When thermal ALD of Rh on Rh(211) from Rh(EtCp)(chd), then O3 (doses: 10 Pa for 2 s then 100 Pa for 10 s, with 5 s purges, chd: 1,3-cyclohexadiene) is calculated with a mean-field microkinetic model on rev-vdW-DF2 (worse than guessing on published processes) (remark: this model missed its lab check; every site acts as a step edge in the model; the precursor already loosens a ligand as it lands; the model has no sink for the precursor's carbon, so any that stays limits growth; no sign that the precursor is stable; crowding rests on a rough rule; saturation is unsure, as dense layers rebuild the surface; the precursor may go on decomposing, so the real window may end far lower; the film may be impure), the upper temperature limit of the ALD window (scanned from 50 to 400 °C) is 400 °C.
We ran a mean-field microkinetic model on rev-vdW-DF2 (worse than guessing on published processes) on the Ru(DMPD)(EtCp)/H₂O thermal ALD process for Ru on Ru(101̄1) (doses: 10 Pa for 2 s then 100 Pa for 10 s, with 5 s purges, dmpd: 2,4-dimethylpentadienyl) (remark: this model missed its lab check; the model has no sink for the precursor's carbon, so any that stays limits growth; no sign that the precursor is stable; rests on which adsorbates are assumed to crowd each other; the precursor may go on decomposing, so the real window may end far lower; the film may be impure) and found that its upper temperature limit of the ALD window (scanned from 50 to 400 °C) is 400 °C.